Calculated properties

BaYMgNbO6 (#1)
functional: r²SCAN
remark: signs depend on the cell's orientation
piezoelectric stress coefficient e31: 0.21 C m⁻²
piezoelectric stress coefficient e32: -0.29 C m⁻²
piezoelectric stress coefficient e33: -1.09 C m⁻²
piezoelectric stress coefficient e34: 0.22 C m⁻²
piezoelectric stress coefficient e35: -0.05 C m⁻²
piezoelectric stress coefficient e36: -0.07 C m⁻²